First-principles data

- rhombohedral SrMg2Bi2O8 (No. 148): HSE06 theoretical density 6.178 g/cc, mean nearest-neighbor separation 2.075 Å, cell parameter a 5.285 Å, lattice constant c 22.74 Å, mean distance d_avg of the 4 nearest atoms from the Bi site 1.985 Å
- VAg3 (I4/mmm): r²SCAN (remark: not the ground state) theoretical density 9.087 g/cc, mean nearest-neighbor separation 2.890 Å, cell parameter a 4.087 Å, mean distance d_avg of the 12 nearest atoms from the Ag site 2.892 Å
- YSeCl (Pmmn): HSE06+D3 theoretical density 3.853 g/cc, mean nearest-neighbor separation 2.711 Å, cell parameter a 4.044 Å, lattice constant b 5.608 Å, lattice constant c 7.728 Å, mean distance d_avg of the 4 nearest atoms from the Se site 2.843 Å
- LaRu12 (I4/mmm): r²SCAN theoretical density 11.31 g/cc, mean nearest-neighbor separation 2.580 Å, cell parameter a 8.884 Å, lattice constant c 5.028 Å, d_avg (Ru site to first-shell neighbours) 2.712 Å
- SrBiFeSnO6 (R3): HSE06 (remark: not the ground state) theoretical density 7.312 g/cc, mean nearest-neighbor separation 2.099 Å, cell parameter a 5.650 Å, lattice constant c 13.98 Å, mean distance d_avg of the 6 nearest atoms from the Sn site 2.064 Å
- BaAgPbGa2 (Imm2): r²SCAN theoretical density 7.595 g/cc, mean nearest-neighbor separation 2.887 Å, cell parameter a 4.631 Å, lattice constant b 4.800 Å, lattice constant c 11.64 Å, mean distance d_avg of the 4 nearest atoms from the Pb site 2.855 Å
- tetragonal FePt3 (No. 123): GGA-PBEsol (remark: not the ground state) theoretical density 18.75 g/cc, mean nearest-neighbor separation 2.647 Å, cell parameter a 2.724 Å, lattice constant c 7.651 Å, mean distance d_avg of the 12 nearest atoms from the Fe site 2.656 Å; vs lab value: FePt3 (isoferroplatinum, Pm-3m): density 18.41 g/cm³ (calculated from X-ray cell)
- C8H5BrN2O6 (P-1): rVV10 theoretical density 2.035 g/cc, mean nearest-neighbor separation 1.247 Å, cell parameter a 4.790 Å, lattice constant b 9.453 Å, lattice constant c 11.62 Å, d_avg (Br site to first-shell neighbours) 1.899 Å
- trigonal V2CrRuN4 (No. 156): r²SCAN theoretical density 7.409 g/cc, mean nearest-neighbor separation 2.042 Å, cell parameter a 2.754 Å, lattice constant c 10.61 Å, mean distance d_avg of the 6 nearest atoms from the V site 2.048 Å
- triclinic C34H42N6NiS4 (No. 2), P = 1.5 GPa: r²SCAN+D3(BJ) theoretical density 1.537 g/cc, mean nearest-neighbor separation 1.163 Å, minimum first-shell distance around C 1.078 Å, largest C–ligand distance in the first coordination shell 1.460 Å, volumetric change -10.85 %
- triclinic Cu2AlGaSSe3 (No. 1): r²SCAN theoretical density 4.906 g/cc, mean nearest-neighbor separation 2.328 Å, cell parameter a 5.523 Å, lattice constant b 5.533 Å, lattice constant c 6.696 Å, mean distance d_avg of the 4 nearest atoms from the Cu site 2.388 Å
- V4C2SnPb (P-6m2): r²SCAN theoretical density 8.274 g/cc, mean nearest-neighbor separation 2.266 Å, cell parameter a 3.152 Å, lattice constant c 12.91 Å, mean distance d_avg of the 6 nearest atoms from the Pb site 2.967 Å
- Ta3NiGe2Si2 (Pmm2): r²SCAN theoretical density 10.79 g/cc, mean nearest-neighbor separation 2.542 Å, cell parameter a 3.158 Å, lattice constant b 7.787 Å, lattice constant c 5.027 Å, d_avg (Ta site to first-shell neighbours) 2.834 Å
- tetragonal Zr2Mn (No. 139): r²SCAN theoretical density 7.149 g/cc, mean nearest-neighbor separation 2.748 Å, cell parameter a 3.223 Å, lattice constant c 10.62 Å, mean distance d_avg of the 14 nearest atoms from the Zr site 3.107 Å
- orthorhombic cobalt metatitanate (No. 62): r²SCAN theoretical density 5.198 g/cc, mean nearest-neighbor separation 1.968 Å, cell parameter a 5.171 Å, lattice constant b 7.425 Å, lattice constant c 5.153 Å, mean distance d_avg of the 4 nearest atoms from the Co site 2.035 Å; vs lab value: CoTiO3 (R-3): density 5 g/cm³
- orthorhombic Ta3Co4Ge4 (No. 71): r²SCAN theoretical density 11.82 g/cc, mean nearest-neighbor separation 2.409 Å, cell parameter a 3.750 Å, lattice constant b 6.464 Å, lattice constant c 12.39 Å, d_avg (Ta site to first-shell neighbours) 2.740 Å
- trigonal MgHg2S3 (No. 164): r²SCAN theoretical density 7.187 g/cc, mean nearest-neighbor separation 2.691 Å, cell parameter a 3.842 Å, lattice constant c 9.430 Å, mean distance d_avg of the 6 nearest atoms from the S site 2.720 Å
- tetragonal Sc2Pt8P (No. 123): r²SCAN theoretical density 16.20 g/cc, mean nearest-neighbor separation 2.641 Å, cell parameter a 3.959 Å, lattice constant c 10.99 Å, mean distance d_avg of the 8 nearest atoms from the P site 2.451 Å
- orthorhombic AgC4As3 (No. 46): r²SCAN+D3(BJ) theoretical density 4.579 g/cc, mean nearest-neighbor separation 1.704 Å, cell parameter a 7.228 Å, lattice constant b 9.570 Å, lattice constant c 7.983 Å, d_avg (As site to first-shell neighbours) 1.888 Å
- tetragonal Ru4Rh3 (No. 139): r²SCAN theoretical density 12.38 g/cc, mean nearest-neighbor separation 2.658 Å, cell parameter a 2.681 Å, lattice constant c 26.61 Å, mean distance d_avg of the 12 nearest atoms from the Rh site 2.696 Å
- NbMoRuCo (F-43m): GGA-PBEsol theoretical density 10.31 g/cc, mean nearest-neighbor separation 2.633 Å, cell parameter a 6.080 Å, mean distance d_avg of the 8 nearest atoms from the Co site 2.633 Å
- tetragonal La2Lu2In2O (No. 139): r²SCAN theoretical density 7.841 g/cc, mean nearest-neighbor separation 2.720 Å, cell parameter a 4.665 Å, lattice constant c 17.00 Å, mean distance d_avg of the 2 nearest atoms from the Lu site 2.332 Å
- cubic NdMg2La (No. 225): GGA-PBEsol (remark: not the ground state) theoretical density 4.694 g/cc, mean nearest-neighbor separation 3.365 Å, cell parameter a 7.772 Å, mean distance d_avg of the 8 nearest atoms from the Nd site 3.365 Å
- orthorhombic Hf3PAs (No. 63): r²SCAN theoretical density 10.97 g/cc, mean nearest-neighbor separation 2.573 Å, cell parameter a 3.551 Å, lattice constant b 12.16 Å, lattice constant c 8.990 Å, mean distance d_avg of the 6 nearest atoms from the As site 2.600 Å